{"compound": "Bi₃ScS₆", "space_group": "P2₁/m, no. 11", "method": "PET-OMAD-S+D3(BJ) (machine-learned potential)", "bulk modulus [GPa]": 59}
{"compound": "FeTeO₃F", "space_group": "P2₁/c, no. 14", "system": "neutral O vacancy (site 1 of 3), 48-atom cell, from the pure elements", "method": "DFT-HSE06", "remark": "not the ground state; doubtful: it includes the strain energy of another functional's geometry", "formation energy [eV]": 3.22}
{"compound": "Zn₆NiMn", "space_group": "P4/mmm, no. 123", "method": "DFT-r2SCAN", "density of states within about 0.4 eV of the Fermi level [states/eV per atom]": 0.327, "spin polarisation near the Fermi level [%]": -8.20, "largest spin moment on one atom [μB]": 3.612}
{"compound": "Sn₂Au₃Pd₂", "space_group": "C2/m, no. 12", "system": "(010) slab, 8.7 Å film", "method": "v2-sregTM", "remark": "doubtful", "density of states within about 0.2 eV of the Fermi level [states/eV per atom]": 0.369}
{"compound": "zero-dimensional perovskite PbCs₄Br₆", "space_group": "R3̄c, no. 167", "system": "Pb-site Bi, 1 in 4", "method": "optPBE-vdW", "net spin moment of the cell [μB]": 1.003, "largest spin moment on one atom [μB]": 0.397}
{"compound": "Al₂GaPSb₂", "space_group": "Cm, no. 8", "system": "neutral native Sb interstitial, 30-atom cell, from the pure elements", "method": "DFT-HSE06", "remark": "doubtful: it includes the strain energy of another functional's geometry", "formation energy [eV]": 3.25}
{"compound": "Ir2HgO6", "space_group": "P-31m", "system": "neutral Ir interstitial, 27-atom cell", "method": "v2-sregTM", "density of states within about 0.4 eV of the Fermi level [states/eV per atom]": 0.596, "spin polarisation near the Fermi level [%]": 0.44, "net spin moment of the cell [μB]": 1.683, "largest spin moment on one atom [μB]": 0.174}
{"compound": "RbCsAs₃", "space_group": "Fmmm, no. 69", "method": "DFT-HSE06", "volume [Å³ per atom]": 38.9}
{"compound": "NiZrSi", "space_group": "P4/nmm, no. 129", "method": "PET-OMat-S (machine-learned potential)", "lowest optical phonon at the zone centre (negative if imaginary) [cm⁻¹]": 139.6}
{"compound": "ZrTi2WC4", "space_group": "C2/m", "method": "DFT-PBEsol", "formation energy [eV per atom]": -0.71}
{"compound": "Li₃HTeO₄", "space_group": "P2₁/m, no. 11", "system": "neutral Li-on-Te antisite, 36-atom cell, from the pure elements", "method": "DFT-r2SCAN", "remark": "doubtful: it includes the strain energy of another functional's geometry", "formation energy [eV]": 4.88}
{"compound": "Al₄RhLaSi₂", "space_group": "P4/mmm, no. 123", "system": "neutral C interstitial defect, 32-atom cell", "method": "DFT-HSE06", "density of states within about 0.4 eV of the Fermi level [states/eV per atom]": 0.215}
{"compound": "SnTiSe₂Te₂", "space_group": "P2/m, no. 10", "method": "rVV10", "lowest optical phonon at the zone centre (negative if imaginary) [cm⁻¹]": 39.97}
{"compound": "Mn₂La₃N₅", "space_group": "Immm, no. 71", "system": "(010) slab, 5.6 Å film", "method": "DFT-r2SCAN", "remark": "not the ground state", "magnetic moment [μB per atom]": 0.55}
{"compound": "AgPS", "space_group": "Pnma, no. 62", "system": "(100) slab, 11.8 Å film", "method": "DFT-HSE06", "electron affinity [eV]": 4.20}
{"compound": "Pd2AuCu2", "space_group": "Cmcm", "method": "DFT-r2SCAN", "bulk modulus [GPa]": 169}